formula, symmetry, system, method, result
rhombohedral Nb₃Mo₃CoAl, "R3, no. 146", "Au on the Co site, 1 in 4", SOGGA, density of electronic states g(E) within roughly 0.4 eV on either side of the Fermi level 1.067 states/eV per atom; spin polarization ratio near the Fermi energy 0.16 %; total spin magnetic moment of the cell 5.634 μ_B; largest local spin magnetic moment μ_spin 1.088 μ_B
tetragonal SrAuP, "I4̄m2, no. 119", "(100) surface plane, 4.3 Å film", GGA-PBEsol, work function 2.8 eV
monoclinic La₈AgCu₂, "C2/m, no. 12", "(110) surface plane, 14.8 Å film", r²SCAN, ⟨d_NN⟩ 2.942 Å; slab thickness d between the centres of the outermost atoms 14.41 Å; minimum interatomic distance 2.801 Å
awaruite (Ni₃Fe), -, "(311) surface plane, 6.3 Å film", r²SCAN, work function 4.4 eV
SrPtGe, P213, "(001) surface, 9.9 Å film", MS1, calculated energy band gap 0.0 eV
VPt3SSe7, Pm, "neutral Se-on-Pt antisite (site 3 of 3), 24-atom cell", LDA, density of electronic states g(E) within roughly 0.4 eV on either side of the Fermi level 0.384 states/eV per atom; spin polarization ratio near the Fermi energy 36.55 %; total spin magnetic moment of the cell 2.832 μ_B; largest local spin magnetic moment μ_spin 1.569 μ_B
FePtPdNi, I-4m2, "(100) surface, 7.6 Å film", GGA-PBEsol, surface energy γ 2.3 J/m^2
monoclinic Ba₂CoN₂, "C2/m, no. 12", -, MACE-MPA-0 (machine-learned potential), formation energy per atom -0.4 eV atom⁻¹